Relaxed structures from a DFT study of a Ga vacancy near the interface of pseudomorphic Al0.25Ga0.75N on GaN(0001)

They can include metastable forms and reference structures, such as a clean host or a free molecule. Learned potentials proposed many of the starting structures, and made any amorphous part.

A periodic cell (Al20Ga139N160, charge +2, net moment 1 μB), relaxed in r2SCAN:
319
Lattice="12.7344 0 0 0 11.0283 0 0 0 25.7721" pbc="T T T"
N 3.183 1.829 0.678
N 6.368 1.839 0.722
N 9.55 1.838 0.671
N 12.732 1.839 0.722
N 1.584 4.597 0.716
N 4.782 4.597 0.716
N 7.958 4.594 0.716
N 11.142 4.594 0.716
N 3.183 7.356 0.72
N 6.368 7.353 0.67
N 9.55 7.354 0.714
N 12.732 7.353 0.67
N 1.592 10.107 0.717
N 4.774 10.107 0.717
N 7.961 10.108 0.716
N 11.14 10.108 0.716
Ga 1.589 0.917 1.348
Ga 4.777 0.917 1.348
Ga 7.967 0.919 1.345
Ga 11.133 0.92 1.344
Ga 3.183 3.67 1.337
Ga 9.55 3.668 1.343
Ga 1.584 6.442 1.345
Ga 4.782 6.442 1.345
Ga 7.955 6.437 1.342
Ga 11.146 6.437 1.342
Ga 6.37 9.184 1.343
Ga 12.731 9.184 1.343
Ga 6.373 3.674 1.356
Ga 12.728 3.674 1.356
Ga 3.183 9.193 1.357
Ga 9.55 9.189 1.352
N 1.591 0.92 3.299
N 4.772 0.92 3.299
N 7.959 0.92 3.298
N 11.138 0.92 3.298
N 3.182 3.675 3.291
N 6.365 3.676 3.304
N 9.549 3.674 3.297
N 12.732 3.677 3.304
N 1.588 6.435 3.297
N 4.775 6.435 3.297
N 7.955 6.435 3.296
N 11.142 6.435 3.296
N 3.182 9.191 3.306
N 6.365 9.188 3.297
N 9.549 9.19 3.303
N 12.732 9.188 3.297
Ga 3.181 1.839 3.939
Ga 6.366 1.837 3.937
Ga 9.548 1.839 3.94
Ga 12.731 1.838 3.937
Ga 1.59 4.596 3.935
Ga 4.771 4.596 3.935
Ga 7.958 4.597 3.936
Ga 11.138 4.597 3.936
Ga 3.181 7.352 3.936
Ga 6.366 7.353 3.939
Ga 9.548 7.352 3.935
Ga 12.73 7.353 3.939
Ga 1.588 10.109 3.937
Ga 4.774 10.109 3.938
Ga 7.956 10.11 3.936
Ga 11.14 10.11 3.936
N 0 1.838 5.889
N 3.183 1.839 5.89
N 6.367 1.838 5.889
N 9.55 1.838 5.891
N 1.592 4.595 5.888
N 4.774 4.595 5.887
N 7.959 4.595 5.888
N 11.142 4.596 5.888
N 0 7.352 5.89
N 3.183 7.352 5.888
N 6.367 7.352 5.89
N 9.55 7.352 5.888
N 1.591 10.11 5.889
N 4.776 10.11 5.889
N 7.958 10.11 5.888
N 11.143 10.11 5.889
Ga 1.593 0.919 6.529
Ga 4.777 0.919 6.529
Ga 7.96 0.919 6.529
Ga 11.144 0.919 6.529
Ga 0.001 3.676 6.529
Ga 3.184 3.677 6.529
Ga 6.368 3.676 6.529
Ga 9.552 3.677 6.529
Ga 1.593 6.433 6.529
Ga 4.776 6.433 6.529
Ga 7.96 6.433 6.529
Ga 11.143 6.433 6.529
Ga 0.001 9.191 6.529
Ga 3.185 9.19 6.529
Ga 6.368 9.191 6.529
Ga 9.552 9.19 6.528
N 1.59 0.92 8.479
N 4.773 0.92 8.479
N 7.957 0.92 8.479
N 11.141 0.92 8.479
N 3.182 3.677 8.479
N 6.365 3.677 8.481
N 9.549 3.677 8.479
N 12.733 3.677 8.481
N 1.59 6.434 8.479
N 4.773 6.434 8.479
N 7.957 6.434 8.479
N 11.14 6.434 8.479
N 3.182 9.191 8.481
N 6.365 9.191 8.479
N 9.549 9.191 8.48
N 12.732 9.191 8.479
Ga 3.18 1.839 9.12
Ga 6.364 1.838 9.122
Ga 9.547 1.839 9.119
Ga 12.731 1.838 9.122
Ga 1.59 4.597 9.122
Ga 4.771 4.597 9.122
Ga 7.957 4.597 9.121
Ga 11.138 4.597 9.121
Ga 3.18 7.352 9.121
Ga 6.364 7.353 9.119
Ga 9.547 7.352 9.121
Ga 12.731 7.353 9.119
Ga 1.587 10.111 9.121
Ga 4.773 10.111 9.121
Ga 7.955 10.111 9.121
Ga 11.14 10.111 9.121
N -0.001 1.837 11.072
N 3.183 1.839 11.067
N 6.366 1.836 11.072
N 9.55 1.839 11.066
N 1.593 4.597 11.072
N 4.772 4.597 11.072
N 7.96 4.597 11.071
N 11.139 4.597 11.072
N -0.001 7.353 11.066
N 3.183 7.35 11.072
N 6.366 7.353 11.066
N 9.55 7.351 11.071
N 1.588 10.112 11.071
N 4.777 10.112 11.071
N 7.956 10.111 11.071
N 11.143 10.111 11.071
Ga 1.594 0.921 11.715
Ga 4.774 0.921 11.715
Ga 7.961 0.92 11.714
Ga 11.14 0.92 11.714
Ga 0 3.677 11.704
Ga 3.184 3.675 11.716
Ga 6.367 3.677 11.704
Ga 9.551 3.675 11.714
Ga 1.59 6.435 11.715
Ga 4.777 6.435 11.715
Ga 7.958 6.435 11.714
Ga 11.144 6.435 11.714
Ga 0 9.189 11.714
Ga 3.184 9.191 11.702
Ga 6.368 9.189 11.714
Ga 9.551 9.191 11.704
N 6.365 3.678 13.647
N 12.732 3.678 13.647
N 3.182 9.192 13.644
N 9.549 9.191 13.647
N 1.621 0.938 13.671
N 4.742 0.938 13.671
N 7.989 0.938 13.669
N 11.109 0.937 13.669
N 3.182 3.642 13.673
N 9.549 3.641 13.669
N 1.559 6.452 13.671
N 4.805 6.452 13.671
N 7.927 6.452 13.669
N 11.171 6.452 13.669
N 6.366 9.156 13.669
N 12.732 9.156 13.669
Al 3.182 1.839 14.275
Ga 6.367 1.839 14.284
Al 9.549 1.839 14.274
Ga 12.73 1.839 14.283
Ga 1.589 4.597 14.286
Ga 4.774 4.597 14.286
Ga 7.958 4.597 14.286
Ga 11.139 4.597 14.286
Ga 3.182 7.355 14.284
Al 6.367 7.354 14.273
Ga 9.549 7.354 14.288
Al 12.731 7.354 14.273
Ga 1.589 10.109 14.285
Ga 4.774 10.109 14.285
Ga 7.958 10.11 14.287
Ga 11.14 10.11 14.287
N 3.182 1.841 16.173
N 9.55 1.839 16.167
N 6.369 1.874 16.238
N 12.73 1.874 16.238
N 1.56 4.579 16.247
N 4.805 4.579 16.247
N 7.928 4.579 16.241
N 11.17 4.58 16.241
N 3.182 7.393 16.239
N 6.368 7.354 16.166
N 9.55 7.389 16.243
N 12.731 7.354 16.166
N 1.621 10.091 16.24
N 4.744 10.091 16.24
N 7.989 10.093 16.243
N 11.11 10.092 16.243
Ga 1.589 0.92 16.833
Ga 4.775 0.92 16.833
Ga 7.966 0.923 16.844
Ga 11.133 0.923 16.844
Ga 3.182 3.673 16.833
Al 6.371 3.675 16.833
Ga 9.55 3.669 16.843
Al 12.728 3.675 16.833
Ga 1.584 6.446 16.835
Ga 4.781 6.445 16.835
Ga 7.953 6.438 16.845
Ga 11.146 6.438 16.845
Al 3.182 9.194 16.84
Ga 6.368 9.185 16.844
Al 9.549 9.191 16.841
Ga 12.731 9.185 16.844
N 6.37 3.673 18.725
N 12.729 3.673 18.726
N 3.182 9.197 18.735
N 9.549 9.19 18.735
N 1.617 0.94 18.792
N 4.748 0.939 18.792
N 7.991 0.938 18.804
N 11.107 0.938 18.804
N 3.182 3.643 18.823
N 9.549 3.637 18.802
N 1.56 6.462 18.794
N 4.805 6.461 18.794
N 7.924 6.452 18.805
N 11.175 6.452 18.805
N 6.366 9.155 18.803
N 12.732 9.154 18.803
Al 3.182 1.834 19.354
Ga 6.369 1.845 19.4
Al 9.549 1.838 19.403
Ga 12.729 1.845 19.4
Ga 1.581 4.598 19.367
Ga 4.783 4.598 19.367
Ga 7.954 4.592 19.4
Ga 11.144 4.592 19.399
Ga 3.182 7.365 19.397
Al 6.367 7.355 19.4
Ga 9.549 7.359 19.405
Al 12.732 7.355 19.4
Ga 1.592 10.109 19.401
Ga 4.772 10.109 19.401
Ga 7.965 10.106 19.403
Ga 11.134 10.106 19.403
N 3.183 1.607 21.233
N 9.55 1.837 21.297
N 1.34 4.707 21.292
N 5.025 4.706 21.292
N 6.373 7.362 21.296
N 12.726 7.362 21.296
N 6.375 1.872 21.367
N 12.724 1.872 21.367
N 7.939 4.578 21.364
N 11.161 4.578 21.364
N 3.183 7.407 21.365
N 9.549 7.389 21.367
N 1.616 10.088 21.366
N 4.75 10.089 21.366
N 7.995 10.09 21.366
N 11.104 10.09 21.366
Ga 1.552 0.911 21.997
Ga 4.814 0.911 21.997
Ga 7.976 0.914 21.973
Ga 11.124 0.914 21.973
Al 6.422 3.645 21.996
Al 12.678 3.645 21.996
Ga 9.55 3.662 21.974
Ga 7.956 6.438 21.971
Ga 11.143 6.438 21.971
Ga 1.59 6.492 21.99
Ga 4.774 6.492 21.99
Al 3.183 9.207 21.973
Ga 6.378 9.189 21.974
Al 9.55 9.187 21.971
Ga 12.721 9.189 21.974
N 1.616 0.933 23.938
N 4.748 0.933 23.938
N 7.993 0.939 23.931
N 11.106 0.939 23.931
N 9.549 3.634 23.93
N 6.374 3.669 23.874
N 12.725 3.669 23.874
N 1.555 6.466 23.934
N 4.809 6.466 23.934
N 7.923 6.452 23.929
N 11.176 6.452 23.929
N 3.182 9.193 23.868
N 6.37 9.151 23.93
N 9.549 9.19 23.866
N 12.729 9.152 23.93
N 3.182 3.64 24.157
Ga 6.373 1.837 24.549
Al 9.55 1.836 24.545
Ga 12.726 1.837 24.549
Ga 1.546 4.619 24.532
Ga 4.819 4.619 24.532
Ga 7.964 4.597 24.539
Ga 11.135 4.597 24.539
Ga 3.182 7.364 24.547
Al 6.376 7.359 24.546
Ga 9.55 7.358 24.533
Al 12.723 7.359 24.546
Ga 1.589 10.095 24.539
Ga 4.776 10.095 24.54
Ga 7.966 10.107 24.536
Ga 11.133 10.107 24.536
Al 3.182 1.781 24.555

A periodic cell (Al20Ga139N160, charge +2, net moment 1 μB), relaxed in r2SCAN:
319
Lattice="12.7344 0 0 0 11.0283 0 0 0 25.7721" pbc="T T T"
N 3.172 1.814 0.64
N 4.742 4.549 0.605
N 1.597 4.559 0.64
N 6.365 1.816 0.713
N 9.548 1.817 0.67
N 12.726 1.813 0.73
N 7.95 4.574 0.702
N 11.139 4.574 0.722
N -0.001 7.323 0.664
N 3.176 7.329 0.704
N 6.36 7.326 0.653
N 9.548 7.333 0.709
N 1.588 10.076 0.724
N 4.767 10.082 0.718
N 7.956 10.087 0.713
N 11.14 10.084 0.716
Ga 4.769 0.899 1.341
Ga 3.18 3.641 1.324
Ga -0.001 3.656 1.349
Ga 6.349 3.658 1.324
Ga 1.586 6.402 1.331
Ga 4.776 6.393 1.31
Ga 7.947 6.416 1.341
Ga 6.364 9.157 1.347
Ga 1.592 0.893 1.354
Ga 7.96 0.9 1.351
Ga 11.123 0.896 1.362
Ga 9.538 3.647 1.353
Ga 11.138 6.418 1.356
Ga 3.182 9.164 1.368
Ga 9.543 9.169 1.362
Ga 12.728 9.158 1.359
N 1.591 0.902 3.294
N 4.766 0.904 3.286
N 7.956 0.905 3.296
N 11.136 0.903 3.302
N 0.001 3.662 3.289
N 3.178 3.657 3.269
N 6.355 3.665 3.274
N 9.545 3.658 3.295
N 1.586 6.409 3.276
N 4.772 6.407 3.263
N 7.953 6.419 3.288
N 11.14 6.419 3.297
N 3.18 9.169 3.304
N 6.363 9.17 3.292
N 9.547 9.175 3.303
N 12.73 9.169 3.3
Ga 3.181 1.823 3.938
Ga 6.361 1.827 3.928
Ga 9.545 1.823 3.947
Ga 12.732 1.823 3.938
Ga 1.592 4.577 3.936
Ga 4.769 4.578 3.93
Ga 7.95 4.581 3.93
Ga 11.139 4.58 3.937
Ga -0.001 7.332 3.943
Ga 3.183 7.327 3.928
Ga 6.359 7.332 3.931
Ga 9.545 7.336 3.941
Ga 1.589 10.091 3.943
Ga 4.774 10.094 3.937
Ga 7.953 10.094 3.94
Ga 11.139 10.092 3.946
N 3.181 1.832 5.885
N 6.363 1.831 5.88
N 9.548 1.83 5.893
N 12.733 1.831 5.887
N 1.591 4.586 5.884
N 4.771 4.586 5.879
N 7.954 4.586 5.881
N 11.142 4.586 5.886
N 0.001 7.341 5.89
N 3.182 7.34 5.879
N 6.361 7.341 5.882
N 9.548 7.343 5.889
N 1.589 10.101 5.891
N 4.773 10.102 5.886
N 7.956 10.101 5.888
N 11.141 10.1 5.893
Ga 1.59 0.912 6.529
Ga 4.774 0.912 6.525
Ga 7.954 0.912 6.526
Ga 11.141 0.912 6.53
Ga 3.182 3.669 6.529
Ga 6.363 3.668 6.525
Ga 9.547 3.67 6.527
Ga 12.733 3.668 6.53
Ga 1.592 6.424 6.529
Ga 4.772 6.423 6.526
Ga 7.954 6.424 6.524
Ga 11.141 6.424 6.529
Ga 3.182 9.18 6.525
Ga 6.364 9.181 6.525
Ga 9.547 9.182 6.53
Ga 12.733 9.181 6.531
N 1.591 0.919 8.482
N 4.774 0.919 8.479
N 7.957 0.919 8.479
N 11.143 0.919 8.483
N 0.001 3.676 8.485
N 3.182 3.677 8.482
N 6.365 3.676 8.48
N 9.55 3.677 8.48
N 1.592 6.432 8.483
N 4.773 6.432 8.48
N 7.957 6.433 8.477
N 11.143 6.432 8.482
N 0 9.189 8.484
N 3.183 9.188 8.481
N 6.366 9.19 8.478
N 9.55 9.19 8.485
Ga 0 1.838 9.12
Ga 3.184 1.839 9.116
Ga 6.366 1.837 9.115
Ga 9.549 1.838 9.114
Ga 1.593 4.596 9.121
Ga 4.774 4.596 9.118
Ga 7.959 4.597 9.114
Ga 11.141 4.596 9.119
Ga 0 7.352 9.117
Ga 3.183 7.352 9.119
Ga 6.367 7.353 9.112
Ga 9.549 7.351 9.115
Ga 1.591 10.11 9.117
Ga 4.776 10.11 9.114
Ga 7.956 10.111 9.116
Ga 11.143 10.11 9.118
N 0.001 1.845 11.081
N 3.185 1.848 11.074
N 6.368 1.843 11.073
N 9.551 1.845 11.07
N 1.595 4.604 11.083
N 4.773 4.604 11.078
N 7.962 4.604 11.072
N 11.144 4.603 11.079
N 0.003 7.36 11.076
N 3.183 7.359 11.08
N 6.368 7.362 11.067
N 9.552 7.357 11.073
N 1.591 10.12 11.076
N 4.778 10.12 11.073
N 7.957 10.119 11.074
N 11.146 10.119 11.077
Ga 1.595 0.928 11.709
Ga 4.776 0.929 11.707
Ga 7.96 0.928 11.709
Ga 11.14 0.928 11.708
Ga 0.002 3.684 11.704
Ga 3.185 3.683 11.712
Ga 6.37 3.683 11.695
Ga 9.55 3.682 11.705
Ga 1.592 6.443 11.713
Ga 4.78 6.445 11.704
Ga 7.958 6.443 11.705
Ga 11.143 6.443 11.706
Ga 0.002 9.2 11.708
Ga 3.186 9.204 11.699
Ga 6.367 9.199 11.708
Ga 9.55 9.199 11.695
N 6.372 3.688 13.648
N 9.551 9.206 13.649
N 1.626 0.953 13.677
N 4.746 0.955 13.673
N 7.989 0.954 13.675
N 11.113 0.952 13.677
N 0.006 3.691 13.669
N 3.185 3.658 13.688
N 9.553 3.655 13.671
N 1.565 6.466 13.69
N 4.812 6.471 13.67
N 7.93 6.467 13.67
N 11.175 6.467 13.673
N 0.005 9.175 13.677
N 3.187 9.215 13.655
N 6.366 9.175 13.674
Ga 0.004 1.844 14.281
Al 3.188 1.849 14.269
Ga 6.367 1.853 14.287
Al 9.55 1.854 14.269
Ga 1.597 4.611 14.286
Ga 4.789 4.617 14.27
Ga 7.962 4.612 14.277
Ga 11.138 4.613 14.273
Ga 3.196 7.378 14.27
Al 6.373 7.374 14.267
Ga 9.549 7.369 14.278
Al 12.73 7.374 14.261
Ga 1.595 10.13 14.288
Ga 4.781 10.134 14.289
Ga 7.96 10.127 14.281
Ga 11.141 10.124 14.278
N 3.189 1.856 16.175
N 9.551 1.859 16.17
N 4.825 4.608 16.234
N 7.935 4.601 16.239
N 11.171 4.599 16.243
N 3.198 7.428 16.239
N 6.375 7.382 16.165
N 9.554 7.407 16.243
N 12.728 7.385 16.167
N 7.993 10.114 16.244
N 11.111 10.11 16.245
N 0.006 1.881 16.257
N 6.362 1.893 16.255
N 1.57 4.601 16.304
N 1.627 10.126 16.262
N 4.75 10.132 16.26
Ga 7.963 0.942 16.842
Ga 11.128 0.936 16.835
Ga 3.242 3.676 16.803
Al 6.381 3.699 16.839
Ga 9.546 3.688 16.838
Al 12.708 3.677 16.799
Ga 1.595 6.51 16.778
Ga 4.798 6.466 16.836
Ga 7.954 6.459 16.839
Ga 11.143 6.459 16.834
Ga 0 9.219 16.839
Al 3.195 9.23 16.841
Ga 6.371 9.212 16.844
Al 9.547 9.208 16.834
Ga 1.614 0.952 16.868
Ga 4.768 0.956 16.879
N 6.381 3.699 18.721
N 12.733 3.685 18.74
N 3.191 9.233 18.74
N 9.55 9.207 18.732
N 7.99 0.962 18.805
N 11.111 0.954 18.803
N 3.217 3.688 18.811
N 9.565 3.658 18.804
N 1.572 6.505 18.8
N 4.817 6.497 18.785
N 7.928 6.478 18.801
N 11.186 6.47 18.805
N 0.01 9.18 18.81
N 6.361 9.198 18.808
N 1.653 0.992 18.863
N 4.704 1.01 18.874
Ga 1.614 4.632 18.955
Ga 12.728 1.839 19.398
Ga 6.375 1.884 19.412
Al 9.548 1.857 19.398
Ga 7.956 4.615 19.401
Ga 11.143 4.618 19.393
Ga 3.223 7.403 19.378
Al 6.374 7.392 19.404
Ga 9.548 7.376 19.4
Al 12.73 7.38 19.386
Ga 1.608 10.135 19.404
Ga 7.966 10.132 19.406
Ga 11.13 10.118 19.39
Ga 4.775 10.161 19.416
Al 3.172 1.949 19.502
Ga 4.829 4.648 19.468
N 9.557 1.846 21.294
N 4.963 4.673 21.328
N 0.009 7.348 21.286
N 3.223 7.447 21.343
N 6.387 7.421 21.291
N 12.712 1.825 21.361
N 6.382 1.903 21.369
N 7.983 4.593 21.358
N 11.235 4.577 21.358
N 9.571 7.385 21.361
N 1.632 10.103 21.372
N 8.005 10.112 21.366
N 11.102 10.073 21.355
N 4.739 10.183 21.379
N 3.113 2.051 21.545
Al 6.38 3.716 21.941
Ga 4.824 6.421 21.942
Ga 1.546 0.894 22.031
Ga 7.963 0.934 21.975
Ga 11.083 0.876 21.98
Ga 4.805 1.007 22.035
Ga 9.538 3.667 21.976
Ga 11.145 6.434 21.986
Ga 7.947 6.45 21.956
Ga 6.375 9.224 21.973
Al 9.538 9.179 21.972
Ga 12.715 9.221 21.977
Al 3.224 9.258 21.981
Al 12.52 3.483 22.084
Ga 1.629 6.795 22.063
N 2.718 3.288 22.24
N 3.071 3.429 23.634
N 6.383 3.643 23.84
N 7.996 0.923 23.928
N 11.099 0.91 23.928
N 9.555 3.616 23.925
N 12.706 3.635 23.885
N 1.562 6.412 23.901
N 4.803 6.432 23.903
N 7.922 6.436 23.914
N 11.172 6.428 23.927
N 6.368 9.133 23.925
N 12.727 9.108 23.921
N 3.181 9.164 23.864
N 9.547 9.171 23.861
N 1.589 0.868 23.955
N 4.756 0.902 23.959
Ga 4.792 4.557 24.4
Al 3.17 1.717 24.538
Ga 6.381 1.826 24.549
Ga 1.581 4.533 24.473
Ga 7.951 4.582 24.53
Al 6.371 7.332 24.532
Ga 9.536 7.342 24.538
Ga 7.961 10.091 24.541
Al 9.543 1.818 24.554
Ga 12.717 1.779 24.584
Ga 11.114 4.586 24.568
Ga 3.22 7.338 24.551
Al 12.707 7.322 24.562
Ga 1.584 10.045 24.563
Ga 4.786 10.071 24.553
Ga 11.125 10.075 24.55

A periodic cell (Al20Ga139N160, charge +2, net moment 1 μB), relaxed in r2SCAN:
319
Lattice="12.7344 0 0 0 11.0283 0 0 0 25.7721" pbc="T T T"
N 3.188 1.818 0.676
N 6.374 1.83 0.72
N 9.556 1.83 0.684
N 1.588 4.59 0.715
N 4.789 4.589 0.711
N 7.964 4.585 0.722
N 11.145 4.586 0.71
N 0 7.345 0.669
N 3.183 7.343 0.709
N 6.372 7.344 0.668
N 9.556 7.343 0.711
N 1.597 10.095 0.725
N 4.777 10.095 0.715
N 7.965 10.1 0.716
N 11.14 10.098 0.725
N 0.003 1.819 0.752
Ga 4.777 0.908 1.343
Ga 7.965 0.91 1.35
Ga 3.191 3.661 1.326
Ga 1.589 6.431 1.343
Ga 4.783 6.428 1.336
Ga 7.957 6.432 1.344
Ga 11.15 6.429 1.344
Ga 0.002 9.175 1.348
Ga 6.37 9.175 1.341
Ga 1.608 0.905 1.359
Ga 11.137 0.905 1.365
Ga 0.004 3.667 1.356
Ga 6.369 3.666 1.356
Ga 9.556 3.663 1.352
Ga 3.189 9.177 1.355
Ga 9.552 9.178 1.357
N 1.597 0.912 3.307
N 4.776 0.913 3.297
N 7.962 0.914 3.301
N 11.139 0.912 3.31
N 0 3.671 3.304
N 3.185 3.668 3.287
N 6.369 3.67 3.304
N 9.553 3.668 3.3
N 1.59 6.429 3.296
N 4.778 6.429 3.292
N 7.958 6.429 3.296
N 11.145 6.428 3.296
N 0 9.182 3.3
N 3.186 9.183 3.304
N 6.369 9.182 3.296
N 9.551 9.182 3.306
Ga 0.001 1.832 3.938
Ga 3.187 1.835 3.938
Ga 6.367 1.831 3.936
Ga 9.549 1.833 3.945
Ga 1.595 4.589 3.932
Ga 4.773 4.59 3.93
Ga 7.959 4.591 3.936
Ga 11.143 4.591 3.938
Ga 0 7.346 3.94
Ga 3.185 7.345 3.934
Ga 6.366 7.347 3.937
Ga 9.55 7.345 3.937
Ga 1.593 10.101 3.939
Ga 4.777 10.103 3.935
Ga 7.957 10.103 3.938
Ga 11.142 10.101 3.941
N 0.001 1.836 5.89
N 3.186 1.837 5.889
N 6.369 1.836 5.888
N 9.551 1.836 5.894
N 1.594 4.592 5.885
N 4.777 4.593 5.885
N 7.96 4.593 5.888
N 11.144 4.593 5.89
N 0.001 7.349 5.89
N 3.185 7.349 5.887
N 6.368 7.35 5.888
N 9.552 7.349 5.889
N 1.593 10.106 5.89
N 4.777 10.107 5.888
N 7.96 10.107 5.89
N 11.143 10.106 5.892
Ga 1.596 0.917 6.527
Ga 4.779 0.916 6.528
Ga 7.96 0.916 6.53
Ga 11.146 0.917 6.529
Ga 0.004 3.674 6.528
Ga 3.187 3.675 6.527
Ga 6.369 3.674 6.527
Ga 9.553 3.675 6.53
Ga 1.596 6.43 6.527
Ga 4.778 6.43 6.527
Ga 7.961 6.431 6.528
Ga 11.145 6.431 6.529
Ga 0.003 9.187 6.529
Ga 3.188 9.187 6.528
Ga 6.37 9.188 6.529
Ga 9.552 9.187 6.53
N 1.591 0.921 8.477
N 4.775 0.921 8.478
N 7.956 0.92 8.48
N 11.141 0.921 8.479
N 3.183 3.679 8.477
N 6.365 3.677 8.48
N 9.548 3.679 8.479
N 12.733 3.678 8.48
N 1.591 6.435 8.477
N 4.774 6.434 8.477
N 7.957 6.434 8.478
N 11.14 6.435 8.479
N 3.184 9.192 8.48
N 6.366 9.192 8.479
N 9.548 9.192 8.481
N 12.733 9.192 8.478
Ga 3.182 1.841 9.117
Ga 6.364 1.84 9.123
Ga 9.546 1.84 9.118
Ga 12.731 1.839 9.12
Ga 1.59 4.598 9.119
Ga 4.772 4.598 9.121
Ga 7.955 4.598 9.121
Ga 11.138 4.598 9.12
Ga 3.182 7.353 9.119
Ga 6.364 7.354 9.119
Ga 9.546 7.353 9.121
Ga 12.731 7.354 9.116
Ga 1.588 10.112 9.118
Ga 4.774 10.113 9.121
Ga 7.953 10.112 9.122
Ga 11.14 10.112 9.119
N 3.184 1.844 11.063
N 6.365 1.842 11.074
N 9.546 1.844 11.065
N 12.732 1.84 11.07
N 1.593 4.602 11.069
N 4.772 4.602 11.071
N 7.957 4.602 11.072
N 11.137 4.602 11.07
N 3.184 7.355 11.068
N 6.365 7.358 11.067
N 9.546 7.355 11.07
N 12.732 7.359 11.063
N 1.589 10.116 11.067
N 4.777 10.117 11.071
N 7.953 10.117 11.072
N 11.141 10.116 11.068
Ga 1.596 0.925 11.709
Ga 4.773 0.926 11.716
Ga 7.96 0.926 11.717
Ga 11.137 0.925 11.709
Ga -0.001 3.682 11.699
Ga 3.185 3.679 11.711
Ga 6.366 3.682 11.707
Ga 9.548 3.679 11.713
Ga 1.591 6.441 11.708
Ga 4.777 6.439 11.715
Ga 7.955 6.438 11.716
Ga 11.142 6.441 11.709
Ga -0.001 9.196 11.708
Ga 3.185 9.196 11.7
Ga 6.366 9.194 11.716
Ga 9.549 9.196 11.701
N 12.731 3.685 13.642
N 3.183 9.2 13.641
N 9.544 9.2 13.643
N 1.626 0.946 13.662
N 4.742 0.947 13.672
N 7.987 0.946 13.673
N 11.102 0.945 13.663
N 3.183 3.649 13.666
N 9.544 3.649 13.668
N 6.363 3.686 13.652
N 1.559 6.463 13.661
N 4.804 6.457 13.67
N 7.923 6.457 13.671
N 11.168 6.463 13.663
N 6.364 9.163 13.671
N 12.731 9.169 13.662
Ga 6.364 1.847 14.29
Al 9.546 1.849 14.277
Ga 12.731 1.838 14.266
Al 3.181 1.851 14.276
Ga 1.592 4.608 14.272
Ga 4.77 4.603 14.293
Ga 7.955 4.603 14.293
Ga 11.135 4.607 14.273
Ga 3.182 7.364 14.282
Al 6.363 7.36 14.276
Ga 9.543 7.363 14.282
Al 12.731 7.367 14.26
Ga 1.592 10.119 14.28
Ga 4.772 10.118 14.288
Ga 7.954 10.118 14.29
Ga 11.136 10.118 14.281
N 12.731 7.376 16.148
N 3.181 1.859 16.174
N 6.365 1.884 16.245
N 9.548 1.857 16.177
N 12.73 1.866 16.213
N 1.558 4.596 16.225
N 11.167 4.596 16.228
N 3.183 7.402 16.234
N 6.363 7.362 16.17
N 9.54 7.401 16.236
N 1.625 10.104 16.233
N 4.742 10.104 16.243
N 7.985 10.104 16.246
N 11.103 10.104 16.235
N 4.797 4.585 16.252
N 7.926 4.585 16.255
Ga 1.596 0.932 16.834
Ga 4.766 0.934 16.844
Ga 7.961 0.934 16.847
Ga 11.135 0.931 16.836
Al 6.359 3.685 16.847
Ga 9.556 3.688 16.848
Al 12.731 3.67 16.776
Ga 4.775 6.448 16.846
Ga 7.947 6.449 16.845
Ga 1.579 6.461 16.821
Ga 11.148 6.463 16.817
Al 3.182 9.202 16.84
Ga 6.362 9.193 16.847
Al 9.546 9.201 16.838
Ga 12.732 9.206 16.829
Ga 3.168 3.69 16.853
N 12.727 3.636 18.641
N 6.357 3.682 18.74
N 3.181 9.201 18.735
N 9.547 9.195 18.734
N 11.105 0.948 18.801
N 1.625 0.952 18.793
N 4.738 0.957 18.802
N 7.996 0.953 18.811
N 3.134 3.678 18.841
N 9.58 3.671 18.843
N 1.541 6.485 18.774
N 4.797 6.463 18.8
N 7.92 6.459 18.809
N 11.183 6.488 18.772
N 6.362 9.161 18.806
N 12.733 9.195 18.782
Ga 1.498 4.619 19.337
Ga 11.225 4.624 19.315
Ga 0.001 1.841 19.384
Al 3.176 1.869 19.393
Ga 6.363 1.852 19.406
Al 9.559 1.852 19.392
Ga 4.752 4.601 19.429
Ga 7.946 4.601 19.391
Ga 3.173 7.363 19.392
Al 6.355 7.356 19.409
Ga 9.551 7.36 19.391
Al 12.732 7.407 19.386
Ga 1.601 10.126 19.399
Ga 4.764 10.119 19.406
Ga 7.961 10.109 19.397
Ga 11.131 10.117 19.397
N 0.812 4.828 21.191
N 11.832 4.808 21.201
N 3.193 1.67 21.258
N 9.56 1.825 21.297
N 4.923 4.646 21.33
N 6.364 7.346 21.302
N 12.726 7.514 21.274
N -0.001 1.801 21.365
N 6.382 1.862 21.374
N 7.93 4.575 21.366
N 3.147 7.363 21.36
N 9.567 7.357 21.361
N 1.64 10.1 21.364
N 4.747 10.074 21.369
N 7.995 10.067 21.362
N 11.085 10.103 21.363
Ga 1.613 0.9 22.003
Ga 4.79 0.913 21.991
Ga 7.943 0.87 21.977
Ga 11.128 0.889 21.993
Al 6.322 3.653 21.986
Ga 4.752 6.424 21.98
Ga 7.948 6.442 21.977
Ga 1.496 6.521 21.96
Ga 11.227 6.534 21.961
Al 3.182 9.178 21.967
Ga 6.363 9.168 21.973
Al 9.553 9.172 21.968
Ga 12.732 9.267 21.983
Al 0.029 3.469 22.114
Ga 9.291 3.506 22.077
N 1.626 0.918 23.949
N 4.755 0.92 23.938
N 8.005 0.929 23.931
N 11.111 0.924 23.945
N 0.002 3.622 23.936
N 9.561 3.624 23.939
N 6.385 3.662 23.872
N 1.543 6.446 23.91
N 7.927 6.445 23.931
N 11.187 6.442 23.913
N 4.811 6.454 23.932
N 6.374 9.142 23.93
N -0.001 9.155 23.939
N 3.184 9.176 23.863
N 9.554 9.175 23.863
N 3.189 3.626 24.099
Al 3.194 1.802 24.541
Ga 6.372 1.829 24.546
Ga 1.592 4.599 24.527
Ga 4.792 4.595 24.512
Ga 11.162 4.598 24.541
Ga 3.182 7.343 24.528
Al 6.367 7.349 24.543
Ga 9.554 7.346 24.532
Al 0.001 7.355 24.547
Ga 1.604 10.086 24.549
Ga 4.776 10.088 24.535
Ga 7.966 10.091 24.538
Ga 11.135 10.088 24.55
Ga 0.008 1.788 24.596
Al 9.56 1.804 24.573
Ga 7.94 4.604 24.56
